DFT results

Crystal, Space group, Case, Theory, Remark, Result
trigonal C1 Hf1 N2 Zr2, P3m1, "neutral vacancy on the nitrogen sublattice (next to 6 Zr), 24-atom supercell, elemental reference states", DFT (PBEsol), -, ΔE_f 3.42 eV
SiGe, Imm2, "(110) surface, 3.4 Å film, hydrogen-capped", DFT (PBE), -, ionization potential (IP) 4.98 eV
monoclinic ordered TaWS0.5Se3.5, Pm, -, PBE+D3(BJ), -, formation energy per atom -0.71 eV per atom
tetragonal Be1 Ta2, I4/mcm, "neutral vacancy on the beryllium sublattice, Ta-rich limit, 24-atom supercell", DFT (PBE), doubtful: it includes the strain energy of another functional's geometry, ΔE_f 1.83 eV
rhombohedral C1 Ge3 Si1, R3m, "antimony-on-silicon substitution (site 1 of 2), 1 out of 8", vdW-DF-C09, doubtful: it includes the strain energy of another functional's geometry, energy of substitution 1.37 eV
monoclinic La2 O7 Si2, P2_1/m, "chlorine-on-oxygen substitution (site 4 of 5), 1 out of 28", r2SCAN meta-GGA, -, unit cell dimension a 5.205 Å; lattice constant b 8.710 Å; lattice constant c 7.598 Å; mean distance between the dopant and the closest atom 2.094 Å; change in cell volume per atom 2.179 %
(11-20) trigonal Al1 As3 Ga1 In1 surface, P3m1, 4.1 Å thick film, r2SCAN meta-GGA, -, EA 3.56 eV
schiavinatoite (BNbO4), -, "(110) surface, 6.5 Å thick film", HSE06@PBE, -, computed band gap 4.84 eV